{"compound": "orthorhombic WB₂", "space_group": "Pmmn, #59", "method": "PBEsol", "formation energy [eV/atom]": -0.39}
{"compound": "orthorhombic LaAg₃Al₂", "space_group": "Cmmm, #65", "method": "HSE06", "formation energy [eV/atom]": -0.37}
{"compound": "rhombohedral Be₂Cd₃STe₄", "space_group": "R3m, #160", "method": "AM05", "remark": "doubtful: it includes the strain energy of another functional's geometry", "formation energy [eV/atom]": -0.26}
{"compound": "orthorhombic SnSi₄C₂Ge₃", "space_group": "Imm2, #44", "method": "PBEsol", "formation energy [eV/atom]": 0.27}
{"compound": "monoclinic HfPbGe₂O₈", "space_group": "P2/m, #10", "method": "r2SCAN", "formation energy [eV/atom]": -2.00}
{"compound": "RbAgZnSe2", "space_group": "Cmme", "method": "PET-MAD-S 1.6 (machine-learned potential)", "formation energy [eV/atom]": -0.85}
{"compound": "orthorhombic InB₄P₃As₂", "space_group": "Imm2, #44", "method": "HSE06", "formation energy [eV/atom]": -0.11}
{"compound": "cubic PdNiSb", "space_group": "F4̄3m, #216", "method": "HSE06", "formation energy [eV/atom]": -0.32}
{"compound": "triclinic ZnGaAlSeTe₃", "space_group": "P1, #1", "method": "r2SCAN", "formation energy [eV/atom]": -0.60}
{"compound": "tetragonal WMoPt₄", "space_group": "P4/mmm, #123", "method": "PBEsol", "formation energy [eV/atom]": -0.34}
{"compound": "Cs2Nb2TeSSe4", "space_group": "P1", "method": "LDA", "remark": "doubtful: it includes the strain energy of another functional's geometry", "formation energy [eV/atom]": -0.88}
{"compound": "orthorhombic Mo₂RhAl", "space_group": "Pmmm, #47", "method": "LDA", "remark": "doubtful: it includes the strain energy of another functional's geometry", "formation energy [eV/atom]": -0.24}
{"compound": "orthorhombic CsBeCl₃", "space_group": "Cmc2₁, #36", "method": "PBEsol", "formation energy [eV/atom]": -1.78}
{"compound": "orthorhombic PdInSn", "space_group": "Cmmm, #65", "method": "PBEsol", "formation energy [eV/atom]": -0.38}
{"compound": "cubic Nb₃Ru", "space_group": "Pm3̄n, #223", "method": "PET-OMAD-S (machine-learned potential)", "formation energy [eV/atom]": -0.19}
{"compound": "BaCaCu2P2", "space_group": "P-3m1", "method": "r2SCAN", "formation energy [eV/atom]": -0.94}
{"compound": "monoclinic HfMo₂PtS₈", "space_group": "C2/m, #12", "method": "HSE06", "formation energy [eV/atom]": -0.69}
{"compound": "Cu2ZnCdV2O8", "space_group": "C2/m", "method": "PBEsol", "formation energy [eV/atom]": -1.65}
{"compound": "orthorhombic TiRuSi₂", "space_group": "Pmn2₁, #31", "method": "rSCAN", "remark": "doubtful: it includes the strain energy of another functional's geometry", "formation energy [eV/atom]": -0.60}
{"compound": "tetragonal RuPdGe₂", "space_group": "P4/mmm, #123", "method": "HSE06", "formation energy [eV/atom]": -0.30}
{"compound": "3R-MoSe2", "space_group": "R3m", "method": "RPA@r2SCAN", "formation energy [eV/atom]": -0.75, "experimental value": "MoSe2 (P63/mmc): formation enthalpy -234.4 kJ/mol (298 K, fluorine combustion calorimetry)"}
{"compound": "tetragonal Cs₃AgAuI", "space_group": "I4/mmm, #139", "method": "PBEsol", "formation energy [eV/atom]": -0.55}
{"compound": "tetragonal TiAuAl₂", "space_group": "P4/mmm, #123", "method": "RPA@r2SCAN", "formation energy [eV/atom]": -0.50}
{"compound": "monoclinic Ba₂PdPtH₈", "space_group": "C2/m, #12", "method": "SCAN+rVV10", "formation energy [eV/atom]": -0.61}
{"compound": "rhombohedral SrThBr₆", "space_group": "R3̄, #148", "method": "HSE06", "formation energy [eV/atom]": -2.12}
{"compound": "orthorhombic W₂RuCu", "space_group": "Cmmm, #65", "method": "PET-OMAD-S (machine-learned potential)", "formation energy [eV/atom]": 0.19}
{"compound": "Ti3Al5", "space_group": "Pmmm", "method": "TM", "formation energy [eV/atom]": -0.43}
{"compound": "rhombohedral Mg₂Zn₃S₄Se", "space_group": "R3m, #160", "method": "r2SCAN+SOC", "formation energy [eV/atom]": -1.22}
{"compound": "trigonal BaSrPt₂Ga₂", "space_group": "P3̄m1, #164", "method": "LDA", "remark": "doubtful: it relaxed to a cell whose proportions differ from the given one's by over 8%", "formation energy [eV/atom]": -0.81}
{"compound": "trigonal Cd₄SSeTe₂", "space_group": "P3m1, #156", "method": "r2SCAN", "formation energy [eV/atom]": -0.65}
{"compound": "monoclinic ZnPSeS₂", "space_group": "C2/m, #12", "method": "r2SCAN+D3(BJ)", "formation energy [eV/atom]": -0.52}
{"compound": "rhombohedral V₂MoN₃", "space_group": "R32, #155", "method": "PBEsol", "formation energy [eV/atom]": -1.16}